Calculated properties

hybrid DFT (HSE06) predicts that K2NiF4-type K2CoF4 has a ΔEf of -2.7 eV per atom.

DFT (r2SCAN) gives Hf2Ta2C3 [C2/m] a ΔEf of -0.9 eV per atom.

r2SCAN+rVV10 predicts that a (021) slab of Bi14O20(SO4) [No. 8] has a γ_surf of 0.4 J m-2.

the RPA on the volume (on r2SCAN's orbitals) predicts that Sr-gehlenite (Sr2Al2SiO7) [No. 35] has a V0 (RPA) of 13.57 Å³ per atom.

DFT (r2SCAN) predicts that FeGaGe [Fddd] (remark: the crystal is unstable) has an energy released in the reaction with solid sulfur of 1.944 eV per S atom.

DFT (r2SCAN) predicts that GeO [P212121] has a bulk modulus of 30 GPa.

hybrid DFT (HSE06) gives Ca6N3H2Br [No. 164] a theoretical energy band gap of 3.1 eV.

DFT (r2SCAN) gives LaZn3Al [No. 107] a cell volume per atom of 20 Å³ per atom.